transition-state theory on r2SCAN-D4//PBE0-D3(BJ) run on the gas-phase reaction PMe3 + HF → PMe2F + CH4 (remark: not checked against measurements; the barrier from the reactants' complex may be much higher) finished: log10 of the rate per molecule in s⁻¹ under 100 Pa of the co-reactant (200 °C) = -21.4, log10 of the rate per molecule in s⁻¹ under 100 Pa of the co-reactant (300 °C) = -17.0, log10 of the rate per molecule in s⁻¹ under 100 Pa of the co-reactant (400 °C) = -14.0
TASK run on V_O with 2 added H near the a-SiO2/a-InGaZnO4 interface, 1.6 Å into the amorphous SiO2 from interface 1 (remark: one site in one model; shallow levels aren't counted; the passivant doesn't stay bonded at the defect; includes a wider rearrangement of the stack; its depth differs with its charge) finished: stable charge with the Fermi level at the VBM of amorphous InGaZnO4 = 4 e, stable charge with the Fermi level at the CBM of amorphous InGaZnO4 = 2 e
ωB97M-V//ωB97X-D3(BJ) run on gaseous PBr3, name: phosphorus tribromide (remark: not checked against measurements) finished: adiabatic ionization energy = 9.37 eV, vertical electron affinity = 0.22 eV, adiabatic electron affinity = 1.61 eV, anion vertical detachment energy = 3.60 eV
HSE06 hybrid DFT run on elemental silicon, (Sb(Si)–Cl(i)) defect complex, net spin 1 μB at charge +1 and 0 μB at charge 0, in a metastable form at charge +1 (remark: it has rearranged away from the named sites; one charge is never the lowest (negative U); the pair isn't bound at some charges) finished: transition level above valence band (+1/0) = 0.44 eV, transition level below conduction band (+1/0) = 0.70 eV
HSE06 on r2SCAN geometries run on Lu-doped InGaZnO4 (R3m, 25% of In sites substituted, 3.1×10²¹ cm⁻³), crystal with Ga and Zn in separate layers, periodic array of neutral dopants, at the undoped r2SCAN lattice, no spin-orbit coupling (remark: not checked against measurements) finished: band velocity relative to the undoped band's (corrected for the array's band folding, conduction band, at the level that one electron per dopant would reach) = 0.99, spectral weight kept by the unfolded band (conduction band, at the level that one electron per dopant would reach) = 95 %, share of the band on Lu (conduction band, at the level that one electron per dopant would reach) = 1.9 %, share of the band on the replaced atom before doping (conduction band, at the level that one electron per dopant would reach) = 5.7 %
TASK on r2SCAN+rVV10 geometries run on (001)-oriented polar orthorhombic ZrO2 (space group Pca2_1) between short-circuited (111)-oriented aluminum electrodes, 8 cation planes thick, fcc Al strained to fit the film, abrupt single-domain model, polarization counted from cubic fluorite (remark: the same calculation in HSE06 missed its lab check; the electrode is strained by up to 6.5%) finished: electron barrier (interface that the polarization points away from) = 1.63 eV, electron barrier (interface that the polarization points toward) = 1.77 eV, hole barrier (interface that the polarization points away from) = 3.45 eV, hole barrier (interface that the polarization points toward) = 3.31 eV
HSE06 hybrid DFT run on wurtzite AlN in P63mc, Si on N's site, charge +1, spin 1, about Cs symmetry, nucleus: N with 4 Al at 1.87 to 1.91 Å, 3.14 Å from the atom with the most spin, mean of 2 alike finished: principal ¹⁴N hyperfine value (smallest in size) = 4.20 MHz, principal ¹⁴N hyperfine value (middle in size) = 4.21 MHz, principal ¹⁴N hyperfine value (largest in size) = 10.3 MHz, core-polarization part of the isotropic ¹⁴N hyperfine coupling = -1.90 MHz
HSE06 on r2SCAN geometries run on amorphous InGaZnO4 of low density (5.24 g/cm³), O atom (neighbours Ga at 1.89 Å (which has 3 O), Zn at 1.97 Å (4 O), In at 2.04 Å (5 O); 3.16 Å from the defect) at an O vacancy (charge +1; the missing O was bonded to 2 Ga and 1 Zn; nearest metals Zn at 1.8 Å, Ga at 1.8 Å, Ga at 2.8 Å, Ga at 3.7 Å and In at 3.9 Å) (remark: a learned potential made the glass; this form is never the stable one in HSE06) finished: net s spin on the atom (in its PAW sphere) = 0.005 electrons, net p spin on the atom (in its PAW sphere) = 0.056 electrons